Computed values

CrFeCl<sub>4</sub> (Cm), +2.4% equibiaxial strain in (001) by LDA → total magnetic moment per atom 1.31 μB per atom